First-principles data

Within hybrid DFT (HSE06), the sulfur-lutetium pair (S$_{O}$–Lu$_{Hf}$) in m-hafnium(IV) oxide (remark: a level of Lu_Hf–S_O may be missing) is found to have a metastable transition level (4+/3+) above E$_{v}$ of 0.52 eV, a metastable transition level (4+/3+) below E$_{c}$ of 5.17 eV, a metastable triple donor level (3+/2+) above E$_{v}$ of 2.17 eV, a metastable triple donor level (3+/2+) below E$_{c}$ of 3.52 eV, a metastable double donor level (2+/1+) above E$_{v}$ of 1.23 eV and a metastable double donor level (2+/1+) below E$_{c}$ of 4.45 eV.